Simulation summary

AsGa
functional: PBEsol
ν_VRH: 0.243
empirically estimated Vickers hardness: 6.529 GPa
polycrystalline longitudinal sound velocity: 4.902 km s⁻¹
transverse sound velocity vt of the polycrystalline aggregate: 2.858 km s⁻¹
Debye temperature derived from elastic moduli: 333.4 K
experiment: Poisson's ratio 0.24, Knoop hardness 750 kgf/mm² (cubic, 298 K), longitudinal speed of sound 5150 m/s, transverse speed of sound 3.35 km/s (single crystal, 300 K, piezoelectrically active shear mode), Debye temperature 344 K (0 K)

CoGe2IrLu (space group I-4m2, no. 119), (001) plane strained biaxially by +1.5%, remaining dimensions unchanged
functional: HSE06
softest optical mode frequency at q = 0 (negative if unstable): 89.94 cm-1

γ-N5P3 (space group Imm2, no. 44), at 4 gigapascals
functional: PBE0-1/3
calculated band gap Eg: 5.73 eV
experiment: N5P3 (amorphous): optical gap 5.1 eV (film, approximate value)

NP5Sr9 (space group Cm, no. 8)
functional: HSE06
calculated band gap Eg: 1.83 eV